Computed values

Crystal; Space group; System; Theory; Remark; Result
ordered Cu3Ga0.75Al0.25; P4/mmm; -; r2SCAN; -; "elastic constant (C11) 176 GPa; elastic constant (C12) 134 GPa; elastic constant (C13) 140 GPa; elastic constant (C33) 172 GPa; elastic constant (C44) 87.6 GPa; elastic constant (C66) 85.0 GPa"
Zn4AsPI2; I-4; -; r2SCAN+rVV10; -; "mean Bader charge (Zn) 0.65 e; mean Bader charge (As) -0.77 e; mean Bader charge (P) -0.86 e; mean Bader charge (I) -0.48 e"
YSnBi; Cmcm; -; r2SCAN+rVV10; -; "mean Bader charge (Y) 1.58 e; mean Bader charge (Sn) -1.02 e; mean Bader charge (Bi) -0.56 e"
Pd2SnP; Pnma; -; r2SCAN; -; states at Fermi level with spin-orbit coupling 0.27 per eV per atom
Mg2Sn2Bi; P2_1/m; -; r2SCAN+rVV10; -; "interband ε2 (3 eV) 9.9; interband ε2 (5 eV) 4.2"
LaY3Se4; P6_3/mmc; -; r2SCAN+rVV10; -; "elastic constant (C11) 118 GPa; elastic constant (C12) 58.1 GPa; elastic constant (C13) 68.6 GPa; elastic constant (C33) 111 GPa; elastic constant (C44) 64.0 GPa"
WFePd6; P4/mmm; -; r2SCAN; -; energy of formation -0.07 eV/atom
LaAgGeTe3; P2_1/m; -; r2SCAN+rVV10; -; "bulk over shear modulus 1.65; longitudinal sound speed 3.30 km/s; transverse sound speed 1.91 km/s; mean sound speed 2.12 km/s; Debye temperature 205 K; minimum lattice thermal conductivity 0.42 W/(m K)"
NiPd2As2; Ibam; -; r2SCAN; -; "mean Bader charge (Ni) 0.06 e; mean Bader charge (Pd) -0.07 e; mean Bader charge (As) 0.04 e"
AuMo6Se6; C2/m; -; r2SCAN+rVV10; -; "colour CIELAB (L*) 71; colour CIELAB (a*) 0.00; colour CIELAB (b*) -2; colour CIELAB (C*) 3"
LaTaN3; P2_1/c; -; r2SCAN; -; distance to the next valence band 0.41 eV
Y2Ni2Ir2P3; I-4m2; -; r2SCAN; -; "shear modulus 85.9 GPa; Young's modulus 221 GPa; Poisson ratio 0.29; density 9.04 g/cm³; hydrostatic bulk modulus 172 GPa; universal anisotropy index 0.32"
Sr2CaWN4; Pmn2_1; -; r2SCAN; elastically unstable; "elastic constant (C44) 43.8 GPa; elastic constant (C55) 41.4 GPa; elastic constant (C66) -4.4 GPa"
Na5TcO4F2; Amm2; -; r2SCAN; -; largest spin moment within a sphere 0.91 μB
Pd2Cu2Au5; P-1; -; r2SCAN; -; "electrons per atom (filled shells, Pd 4d) 9.5; band centre from the Fermi level (filled shells, Pd 4d) -2.37 eV; electrons per atom (filled shells, Cu 3d) 9.8; band centre from the Fermi level (filled shells, Cu 3d) -2.25 eV; electrons per atom (filled shells, Au 5d) 9.7; band centre from the Fermi level (filled shells, Au 5d) -4.43 eV"
C7H15F6N2O2P; P21; -; r2SCAN+rVV10; -; "electrons per atom (filled shells, O 2p) 4.5; band centre from the valence band top (filled shells, O 2p) -3.60 eV; electrons per atom (filled shells, N 2p) 3.3; band centre from the valence band top (filled shells, N 2p) -3.99 eV; electrons per atom (filled shells, F 2p) 5.6; band centre from the valence band top (filled shells, F 2p) -4.55 eV"
BaSr2Si3O9; P-1; -; HSE06; -; calculated band gap 6.25 eV
Rb2U3NpO12; R-3m; -; r2SCAN; -; "magnetisation 0.034 T; spin polarisation at Fermi level 100 %"
GeSi2As3; C2/m; -; r2SCAN+rVV10; -; "gap slope with pressure -183 meV/GPa; calculated gap slope with log volume 4.13 eV; calculated least direct gap slope with log volume 4.44 eV; hydrostatic bulk modulus 22.6 GPa"
CaPdAg2; Cmcm; -; r2SCAN; -; "mean Bader charge (Ca) 1.42 e; mean Bader charge (Pd) -0.67 e; mean Bader charge (Ag) -0.37 e"
K3NaMo2O8; P-3m1; -; r2SCAN; -; bulk modulus 32 GPa
Sr2Pd(OH)8; P2_1/c; -; r2SCAN; -; "nearest neighbours (O–H) 0.97 Å; nearest neighbours (Pd–O) 2.00 Å; nearest neighbours (Sr–O) 2.49 Å"
Ba2LaGaTe5; P-1; -; r2SCAN+rVV10; -; volume 36.7 Å³/atom
LaCo3Ga2; P6/mmm; -; r2SCAN; -; states at the Fermi level 0.52 per eV per atom
GdGeSbO6; P312; -; r2SCAN; -; "field gradient Vzz (O) -8.40 ×10²¹ V/m²; field gradient's asymmetry (O) 0.66; quadrupole coupling size (O) 5.20 MHz; highest NQR line (O) 1.45 MHz"
Zr2Sb; C2/m; -; r2SCAN; -; "interband ε2 (3 eV) 12; interband ε2 (5 eV) 9.3"
Mo3MnB4; Pmm2; -; r2SCAN; -; net moment 0.34 μB/atom
Bi3CrO7; C222_1; -; r2SCAN+U; -; "electron density of states mass 2.3 m_e; effective density of conduction states at 300 K 8.8e+19 per cm³; distance to the next conduction band of its spin 0.00 eV; hole mass 3.2 m_e; hole density of states mass 3.5 m_e; effective density of valence states at 300 K 1.7e+20 per cm³"
Zr2IrPd; Amm2; -; r2SCAN; -; "interband ε2 (0.5 eV) 76; interband ε2 (0.75 eV) 50; interband ε2 (1 eV) 30; interband ε2 (1.25 eV) 26; interband ε2 (1.5 eV) 25; interband ε2 (2 eV) 21"
Sc3O2S2; C2/m; -; r2SCAN; -; "interband ε2 (3 eV) 0.31; interband ε2 (5 eV) 6.7"
Cr3Si-type Nb3Si; -; -; r2SCAN; -; "colour CIELAB (L*) 80; colour CIELAB (a*) -2; colour CIELAB (b*) 4; colour CIELAB (C*) 5"
Y3RhIr2In2Ge; Amm2; 193Ir Mössbauer spectrum; r2SCAN; -; isomer shift against Ir metal (Ir) 1.33 mm/s